Simulation summary

orthorhombic TaNb₂C₃ (Immm), +1% biaxial strain parallel to (001); LDA; lowest optical phonon frequency at Γ (imaginary shown as negative): 139.0 1/cm
SnSiO4 (P21), +0.75% uniaxial strain along [001]; HSE06@PBE; theoretical band gap: 4.94 eV
CuO (P42/mmc); PBEsol; lowest optical phonon frequency at Γ (imaginary shown as negative): 175.5 1/cm
tetragonal Pb₃ZrTi₂O₉ (P4mm); PBE; volume per atom: 14.4 Å³/atom